Crystal & System & Theory & Remark & E$_{seg}$ vs. substitutional solute in bulk RuAl (E$_{seg}$ < 0: segregation favored) [eV] \\
\hline
Mn substituting for Al at the Σ3 (111)[1-10] symmetric tilt grain boundary in CsCl-type RuAl & substituting on the most open Al site, one solute atom per 0.62 nm² & r²SCAN & not checked against measurements & 0.04 \\